When cubic Ni4CuAgTe8 in F-43m is calculated with DFT-PBEsol (remark: doubtful), the heat of formation is -0.1 eV atom⁻¹.

When an isolated sheet of Bi4Te3S3 is calculated with DFT-PBEsol, the E_vac − E_CBM is 5.1 eV.

When rhombohedral Zn3NiTiSiO8 in R3m is calculated with rigid-ion Morse (force field), the volume is 10 Å³ per atom.

When neutral Te(Se) (next to 3 Mo) in trigonal TaMoSe2Te2 in P3m1 (24-atom cell, μi = μi(pure element)) is calculated with rev-vdW-DF2, the E_f is 0.5 eV.

We ran DFT-PBEsol on cubic CsRbMnF6 in F-43m and found that its cell length a is 8.691 Å.

We ran PET-OMat-S (machine-learned potential) on neutral Ti(i) in α-TiCl3 in R-3 (32-atom supercell, Ti-rich conditions) (remark: doubtful: it includes the strain energy of another functional's geometry) and found that its E_f is -0.6 eV.

When tetragonal Th2GaH4 in I4/mcm is calculated with DFT-PBEsol, the density of states N(E) averaged over approximately EF ± 0.4 eV is 0.278 states/eV per atom.

When hexagonal Sr6AlInN6 in P-6 is calculated with PET-OMat-S+D3(BJ) (machine-learned potential), the Voigt–Reuss–Hill shear modulus is 37.89 GPa, the VRH-averaged elastic modulus E is 94.76 GPa, the ω_max(Γ) of the simulation cell is 657.4 cm⁻¹ and the mixing enthalpy with respect to P63/m Sr3AlN3 and P63/m Sr3InN3 is 5.799 meV per atom.